Calculated properties

| Formula | System | Theory | Remark | Result |
|---|---|---|---|---|
| amorphous Ga-Zn oxide (Ga:Zn = 1:5) | O atom (bonded to 4 Zn; 3.24 Å from the defect) at interstitial H (charge -1; as a hydroxyl; nearest metals Zn at 2.3 Å, Zn at 2.4 Å, Ga at 2.5 Å, Zn at 2.5 Å and Zn at 2.6 Å) | HSE06 on r2SCAN geometries | such values missed their lab check; a learned potential made the glass; it may ionize in a larger cell; metals trap two of the electrons, and in HSE06 such forms are almost never as stable as charge +1; includes a lasting rearrangement of the glass; the sign means little, as η is near 1 | ¹⁷O quadrupolar coupling constant C_Q -1.92 MHz |
| non-crystalline SiC hydrogenated to 42 at.% H (cell formula Si₄₀C₄₄H₆₀) | one H2O molecule | transition-state theory on r2SCAN on r2SCAN+rVV10 geometries | not checked against measurements; the glass is a bond-switching model; may hold only below about 10^5 Pa; uncertain by an order of magnitude or more; a real film may be far more permeable; in some cells a lower path may be missing, or what the saddle joins is unconfirmed, or the barrier is only a lower bound for its path | log₁₀[P/(mol m⁻¹ s⁻¹ Pa⁻¹)] for the dilute gas at 25 °C, 5-cell median -36.8 |